Computed values

DFT (PBEsol) run on rhombohedral BiScO3 (bismuth scandate) (R3m, no. 160) finished: E_f = -2.39 eV per atom